First-principles data

1. a CuInP2S6-type monolayer of CuScP2Se6, in a form with no polar shift, on its own relaxed lattice: LDA (remark: not checked against measurements; it has no polar well) energy relative to the polar form 0.0 meV per 10-atom cell
2. CuInP₂S₆-type monolayer of AgBiP₂Se₆, in a form with no polar shift, on the polar form's lattice: r2SCAN+rVV10 (remark: not checked against measurements) energy relative to the polar form 1.1 meV per 10-atom cell
3. CuInP₂S₆-type monolayer of CuLaP₂S₆, in a form that is antipolar, with alternate rows of cells reversed, on the polar form's lattice: LDA (remark: not checked against measurements) energy relative to the polar form -251.50 meV per 10-atom cell
4. CuInP₂S₆-type monolayer of CuInP₂Se₆, at -1% biaxial strain, in a form with the mobile ion in the middle plane, moved towards the other metal, on the polar form's lattice: r²SCAN (remark: not checked against measurements) energy relative to the polar form 110.45 meV per 10-atom cell